Within HSE03, an atomically thin sheet of monoclinic BiSbTe3 (C2/m) (1 layer) is found to have a theoretical band gap of 1.07 eV. Within MACE-MPA-0+D3(BJ) (machine-learned potential), tetragonal SnHfCaBaO6 (I-4) is found to have a Γ-point frequency of the computational cell's topmost phonon branch of 756.9 cm-1. An atomically thin sheet of 3R-MoSSe (R3m) (1 layer) was studied in PW91 (remark: doubtful: it includes the strain energy of another functional's geometry), where its formation enthalpy equals -0.78 eV/atom. TaNbW2Se8 (Pmm2) was studied in r2SCAN+rVV10, where its density of states within about 0.4 eV of the Fermi energy equals 0.332 states/eV per atom. Within PBE+D3(BJ), monoclinic TiZrN2Cl2 (P2/m) is found to have a formation enthalpy of -1.76 eV/atom. Within DFT-PBE, a thin film exposing the (100) face of Al3Li (about 10 Å thick, with In for the outermost Al) is found to have a work function of 4.05 eV. Within DFT-PBEsol, a neutral niobium-site vacancy (VNb) in tetragonal ordered Ta0.75Nb0.25C (I4/mmm) (32-atom cell) is found to have a density of states within about 0.4 eV of the Fermi energy of 0.306 states/eV per atom. Within DFT (LDA), a (100)-oriented surface of orthorhombic Ga3AsSb2 (Imm2) (8.6 Å film) is found to have an E_vac − E_VBM of 4.77 eV.